Calculated properties

Calculations on a (111)-oriented surface of cubic Cs2CeI6 (space group No. 225) (6.8 Å film) with HSE06 yield a computed band gap of 2.0 eV.